Computed values

r²SCAN with semicore states run on amorphous indium gallium zinc oxide with an atomic ratio of In:Ga:Zn = 1:2:1, Zn atom (bonded to 4 O at 1.91 to 2.26 Å), defect-free quenched configuration #1 (remark: such values missed their lab check; a learned potential made the glass) finished: quadrupole coupling C_Q of ⁶⁷Zn = 34.7 MHz
HSE run on monoclinic HfO2, point defect F_O, global-minimum configuration found for each charge state (remark: the supercell may bias an open shell's anisotropy; not checked against measurements) finished: transition level above the valence band top at a hydrostatic volume change of -1.5% (+1/0) = 5.571 eV, transition level above the valence band top at a hydrostatic volume change of +1.5% (+1/0) = 5.495 eV, transition level above the valence band top at -2% biaxial strain in the (001) plane (+1/0) = 5.620 eV, transition level above the valence band top at +2% biaxial strain in the (001) plane (+1/0) = 5.445 eV, transition level above the valence band top at -1% strain under uniaxial stress along [100] (+1/0) = 5.583 eV, transition level above the valence band top at +1% strain under uniaxial stress along [100] (+1/0) = 5.465 eV
r²SCAN+rVV10 run on monoclinic ZrO2 (P21/c) alloyed with Y and Ta at 6.25% and 6.25% of the metal sites, respectively, no applied stress, one SQS realization with cell contents Zr28Y2Ta2O64 (remark: not checked against measurements) finished: shortest edge of the pseudocubic cell = 5.133 Å, middle edge of the pseudocubic cell = 5.239 Å, longest edge of the pseudocubic cell = 5.289 Å
ωB97X-D3(BJ) run on gaseous WCl2Br⁻, quintet, anion of: bromodichlorotungsten finished: zero-point energy = 0.068 eV